{"formula": "Ba3LaPt2O9", "sg": "C2/c, #15", "xc": "DFT (r2SCAN)", "energy of formation [eV per atom]": -2.19}
{"formula": "Li4U3NpS8", "sg": "R-3m, #166", "xc": "DFT (r2SCAN)", "energy of formation [eV per atom]": -1.77}
{"formula": "LiCuI2", "sg": "I-42d", "xc": "r2SCAN+rVV10", "energy of formation [eV per atom]": -0.75}
{"formula": "Rb3Sr2NpSe6", "sg": "C2/m, #12", "xc": "r2SCAN+rVV10", "energy of formation [eV per atom]": -1.76}
{"formula": "C3H6N8Na2O4", "sg": "P-1, #2", "xc": "r2SCAN+rVV10", "energy of formation [eV per atom]": -0.54}
{"formula": "CeIrSi3", "sg": "I4mm, #107", "xc": "DFT (r2SCAN)", "energy of formation [eV per atom]": -0.89}
{"formula": "AsPSe3", "sg": "Ima2, #46", "xc": "r2SCAN+rVV10", "energy of formation [eV per atom]": 0.07}
{"formula": "Zr2Pt2Zn15", "sg": "R-3m, #166", "xc": "DFT (r2SCAN)", "energy of formation [eV per atom]": -0.31}